[a learned potential] BaAl2TiO6 in P1: height above the crystal of the lowest other structure that a search finds, as a learned potential alone relaxes both = -68 meV per atom
[a learned potential] TlMn2F5 in Cmmm: height above the crystal of the lowest other structure that a search finds, as a learned potential alone relaxes both = -7 meV per atom